| Compound | Space group | System | expt. | Functional | Remark | Formation energy E$_{f}$ [eV] |
|---|---|---|---|---|---|---|
| hafnium(IV) carbide | No. 194 | neutral copper at an interstitial site (Cu$_\text{i}$), 32-atom simulation cell, C-rich chemical potentials | - | SevenNet-l3i5 (machine-learned potential) | - | 1.3 |
| HfZr$_{2}$SiO$_{8}$ | No. 82 | neutral silicon on the zirconium site (Si$_\text{Zr}$) (4-fold site), 24-atom supercell, referenced to the pure elements | - | PBEsol | - | 3.1 |
| InAlO$_{3}$ | No. 12 | neutral oxygen vacancy defect (Vac$_\text{O}$) (site 1 of 3), 30-atom supercell, referenced to the pure elements | - | PBE | doubtful: it includes the strain energy of another functional's geometry | 4.3 |
| K3Ta2NbO9 | P4/mmm | neutral O vacancy (site 2 of 4), 30-atom cell, from the pure elements | - | PBEsol | - | 5.6 |
| Na2MgPb | P63/mmc | neutral Na vacancy, 32-atom cell, from the pure elements | - | PET-OMat-S (machine-learned potential) | - | 0.6 |
| Cd$_{2}$HgS$_{3}$ | No. 156 | neutral sulfur vacancy defect (Vac$_\text{S}$) (site 6 of 6), 36-atom supercell, referenced to the pure elements | - | MACE-MPA-0 (machine-learned potential) | - | 2.8 |
| SiGe$_{3}$N$_{4}$O$_{2}$ | No. 1 | neutral germanium vacancy defect (Vac$_\text{Ge}$) (site 1 of 3), 30-atom supercell, referenced to the pure elements | - | SevenNet-0+D3(BJ) (machine-learned potential) | - | 9.8 |
| BiSc$_{3}$Se$_{2}$Te$_{3}$S | - | neutral selenium vacancy defect (Vac$_\text{Se}$) (next to 2 Bi and 4 Sc) in a sheet, 20-atom supercell, referenced to the pure elements | - | LDA | doubtful: it includes the strain energy of another functional's geometry | 3.1 |
| LiAgO | No. 111 | neutral lithium vacancy defect (Vac$_\text{Li}$), 24-atom supercell, referenced to the pure elements | - | PBEsol | doubtful: it includes the strain energy of another functional's geometry | 3.1 |
| Heusler TiAlRu2 | Fm-3m | neutral Al vacancy, 32-atom cell, from the pure elements | - | PBEsol | - | 5.1 |
| Mg$_{3}$Ni$_{20}$B$_{6}$ | No. 225 | neutral nickel self-interstitial (Ni$_\text{i}$), 29-atom supercell, referenced to the pure elements | - | LDA | doubtful: it includes the strain energy of another functional's geometry | 1.9 |
| hcp Ir | P63/mmc | neutral Ir vacancy, 36-atom cell, from the pure elements | Ir (Fm-3m): vacancy formation energy 1.97 eV | PBEsol | - | 1.4 |